First-principles data

bridgmanite (MgSiO3) (Pnma), (001) surface, 7.1 Å film by LDA → valence band maximum below the vacuum level 6.98 eV
SnSSe (P6_3mc), substitutional Sb on the Se site, (0001) biaxial strain ε_∥ = +1.6% (ordered-cell indexing), 25% Sb by PBE+D3(BJ) → lattice parameter a 3.814 Å, mean dopant-site bond length (CN = 3) 2.789 Å, ΔV/V (per-atom volumes) -0.001 %